{"formula": "polar orthorhombic (Pca21) ZrO2 with Ga on 12.5% of the cation sites and F on 6.25% of the anion sites", "case": "stress-free, one quasi-random Zr28Ga4O60F4 cell", "xc": "r2SCAN+rVV10", "remark": "not checked against measurements; uncertain, as one strain is very soft", "Hill average of the bulk modulus, KH [GPa]": 185, "G_VRH [GPa]": 83}
{"formula": "a-In–Ga–Zn–O with cation ratio In:Ga:Zn = 10:1:1", "case": "In atom (bonded to 5 O; to 6 O without the defect; 3.89 Å from the defect) at an O vacancy (charge +2; the missing O was bonded to 2 In and 1 Zn; nearest metals In at 2.1 Å, Zn at 2.2 Å, In at 2.6 Å, In at 3.3 Å and In at 3.4 Å)", "xc": "DFT-r2SCAN", "remark": "such values missed their lab check, which had only other elements; a learned potential made the glass", "quadrupole coupling constant C_Q of ¹¹⁵In [MHz]": 157, "ηQ": 0.56}
{"formula": "the gas-phase dissociative electron attachment e⁻ + BHI → BI⁻ + H", "xc": "r2SCAN-D4//ωB97X-D3(BJ)", "remark": "not checked against measurements", "thermochemical threshold Eth(0 K) [eV]": 2.38}
{"formula": "clean platinum (111) surface", "case": "reaction RuO4 → RuO3* + O*, cell footprint 1.07 nm²", "xc": "r2SCAN+rVV10", "remark": "a structure isn't fully relaxed", "Ru–O separation at the saddle point for the bond that breaks [angstrom]": 2.07, "lower bound on the magnitude of the imaginary vibrational frequency at the transition state [cm-1]": 118, "zero-point correction to the TS energy referenced to the separated reactants [eV]": -0.03}
{"formula": "atomic neon (one atom) on freestanding 1L 1H-MoS2 with one vacancy in the top S sublayer", "xc": "rev-vdW-DF2 on r2SCAN+rVV10 geometries", "remark": "r2SCAN+rVV10 missed its lab check on the few such cases measured; partly strain, at r2SCAN+rVV10's lattice constant", "transition-state energy ETS for crossing the membrane, relative to the free gas [eV]": 8.14, "barrier to pass through the sheet from its physisorption well on the upper side [eV]": 8.19}
{"formula": "gaseous GaFBr", "case": "name: bromofluorogallium", "xc": "ωB97X-D3(BJ)", "harmonic vibrational frequency of mode 1 of 3 (ascending order) [cm-1]": 132, "harmonic vibrational frequency of mode 2 of 3 (ascending order) [cm-1]": 298, "harmonic vibrational frequency of mode 3 of 3 (ascending order) [cm-1]": 661}
{"formula": "Sn substituting for one Al atom in the outermost atomic layer of Al-terminated Al3Ti(110)", "xc": "rev-vdW-DF2", "z(Sn) − z(top atoms of clean surface) [angstrom]": 0.24, "Δr(Sn) relative to the lattice site [angstrom]": 0.24, "distance between Sn and the closest Al atom [angstrom]": 2.80, "distance between Sn and the closest Ti atom [angstrom]": 2.94, "Bader charge of the tin atom [e]": -0.95, "maximum relaxation distance of any host atom [angstrom]": 0.09}
{"formula": "a single Mo adatom on Ti(0001)", "case": "unreacted with the surface", "xc": "r2SCAN+rVV10", "remark": "this method missed its lab check; the slab's magnetism may be an artefact", "E_bind vs. free atom (> 0 if bound) [eV]": 4.05}
{"formula": "corundum (Al2O3)", "case": "As replacing Al", "xc": "DFT-HSE06", "remark": "the host's gap may be too narrow", "transition level ε(2-/4-) measured from the VBM [eV]": 7.45, "transition level ε(2-/4-) measured down from the CBM [eV]": 0.66}
{"formula": "clean molybdenum (110) surface", "case": "reaction Ru(EtCp)2 → C14H17Ru* + H* (by C-H scission; Ru(EtCp)2 = bis(ethylcyclopentadienyl)ruthenium) at a full inhibitor layer of acetic acid (bound by AcOH → C2H3O* + O* + ½ H2; 3.9 per nm²), less one molecule per cell,, in-plane cell area 1.54 nm², pressure of the gas 10 Pa", "xc": "transition-state theory on optB88-vdW//r2SCAN+rVV10", "remark": "not checked against measurements; with estimated vibrations", "Arrhenius activation energy of the reaction from the adsorbed state at 250 °C [eV]": 0.84, "log10 of the surface reaction rate constant relative to the adsorbed state, k in s⁻¹, T = 250 °C": 4.8, "common logarithm of the rate coefficient for the reverse process (per second) at 250 °C": 10.9, "log10 of the reaction probability per impingement at T = 250 °C": -1.4}
{"formula": "solid Rh", "sg": "Fm-3m", "case": "etch reaction Rh(s) + 2 HCl(g) + PMe3(g) → RhCl2(PMe3)(g) + H2(g)", "xc": "r2SCAN+rVV10", "overall reaction energy per atom removed [eV]": -0.03}
{"formula": "substrate-free brookite-type TiO2 film ((111) orientation, 3 cation layers)", "case": "indices defined for lattice constants 9.2, 5.4, 5.1 Å, nothing adsorbed", "xc": "r2SCAN+rVV10", "remark": "this method missed its lab check", "percent change in the distance between cation planes 1 and 2 with respect to the bulk (counting inward from each surface and averaging the two) [%]": -0.2}
{"formula": "bare Co(0001) substrate", "case": "ordered monolayer of the thiol C11H24S (R-SH → RS* + ½ H2, R = undecyl), coverage 5.44 molecules nm⁻², 2 per surface cell", "xc": "r2SCAN+rVV10 on rev-vdW-DF2 geometries", "remark": "this kind of calculation missed its lab check; such changes were mostly too negative", "work function shift ΔΦ on coating [eV]": -1.75}
{"formula": "diamond (C)", "case": "diffusion of C-site B via C vacancies, path: the lowest for long-range travel, charge -2", "xc": "DFT-HSE06", "remark": "the pair may not be bound; the same calculation in r2SCAN missed its lab check", "migration volume ΔVm = ∂Em/∂P [Å^3]": -0.3, "lowest slope of migration energy vs. tensile biaxial strain in the (001) plane among hop orientations [meV/%]": -6, "highest slope of migration energy vs. tensile biaxial strain in the (001) plane among hop orientations [meV/%]": 57, "smallest signed change in migration barrier per unit tensile strain over all orientations, uniaxial stress along [110] [meV/%]": -152, "largest (most positive) strain coefficient of the migration energy among orientations, under uniaxial tension along [110] [meV/%]": 146}
{"formula": "an isolated pair of neutral Sn and Sb atoms", "case": "lowest electronic state found, spin-unrestricted", "xc": "scalar-relativistic Hartree-Fock", "remark": "unlike r2SCAN's", "net number of unpaired spins at a separation of 0.6 Å": 5}
{"formula": "polar orthorhombic (Pca21) Hf0.5Zr0.5O2 with Y on 3.12% of the cation sites and H on 1.56% of the anion sites", "case": "stress-free, one quasi-random Zr16Hf15YO63H cell", "xc": "DFT-HSE06", "direction-averaged clamped-strain static permittivity": 22.7, "static dielectric constant along the long a axis at fixed strain": 19.5, "static dielectric constant along b at fixed strain": 24.3, "εc at fixed strain (static, polar axis)": 24.1}